crystal, system, functional, remark, change in the same atom's W 4f binding energy on introducing the defect [eV], "W 4f binding-energy shift excluding final-state screening, vs. the same atom with no defect [eV]", final-state component of the W 4f CLS vs. the same atom in the defect-free cell [eV]
orthorhombic Hf0.5Zr0.5O2 capacitor with W(001) electrodes, W atom (bonded to 1 H at 1.85 Å and 10 W at 2.70 to 3.24 Å; bonded to the added H; 3.1 Å into the electrode from the electrode's outer plane that the polarization points towards) at interstitial H (3.0 Å into the electrode from the electrode's outer plane that the polarization points towards) in a stack, PBEsol ΔSCF on r²SCAN geometries, atoms' shifts narrowly missed their lab check; one small model of the interface, 0.05, 0.07, -0.02